When Zr2TaNb5Se12 [P1] is calculated with PBEsol, the calculated direct band gap is 0.361 eV.
We ran HISS on Pb2GeSSe2 [Imm2] (on the lattice of Pb2SnSSe2) and found that its calculated band-gap energy is 1.11 eV.
We ran HSE06+D3(BJ) on SnReS4 [R3m] and found that its mean atomic volume is 19.0 Å³ per atom.
We ran PET-OMat-S (machine-learned potential) on CdZn2Se2Te [P3m1] and found that its elastic constant C44 is 18.57 GPa, its Poisson's ratio νH in the Hill approximation is 0.305, its speed of sound (longitudinal, polycrystalline) is 3.675 km/s, its aggregate shear-wave velocity VS is 1.945 km/s and its Debye temperature (elastic) is 214.1 K.
When Cs2LiTlCl6 [Fm-3m] (+0.5% biaxial strain in the (001) plane) is calculated with HSE06, the calculated band-gap energy is 2.83 eV.
We ran r2SCAN on GeSiC2 [R3m] (-0.5% uniaxial strain along [0001]) and found that its strain energy is 0.450 meV per atom and its uniaxial stress σ (positive in tension) is -2.393 GPa.
We ran r2SCAN on Cs2PbClI3Br2 [Fmm2] (remark: doubtful: the cell and its end members may not have kept one structure) and found that its mixing energy relative to Cs2PbClBr5 and Cs2PbClI5 in the I4mm structure is 4.855 meV per atom.
We ran vdW-DF-C09 on OsB [Immm] and found that its density of states within about 0.2 eV of the Fermi energy is 0.227 states/eV per atom and its Fermi velocity averaged over the Fermi surface is 7.836 10⁵ m/s.
We ran HSE06 on CrB-type YSi (+3% biaxial strain in the (100) plane, other dimensions held) (remark: without LO-TO splitting) and found that its highest Γ-point phonon frequency is 301 cm^-1.
We ran vdW-DF3-opt2 on V4Pd [Fmmm] and found that its mean atomic volume is 13.5 Å³ per atom.
We ran HSE06 on In2GaAs2Sb [P1] and found that its mean atomic volume is 28.4 Å³ per atom.
When ScIn3GaN5 [R3m] (-0.75% biaxial strain in the (0001) plane) is calculated with HSE06, the unit cell dimension a is 3.417 Å, the unit cell dimension c is 42.34 Å, the volumetric mass density is 6.157 g cm⁻³, the mean NN distance is 2.066 Å, the d_min(In–first shell) is 2.123 Å and the longest In bond length in the first coordination shell is 2.170 Å.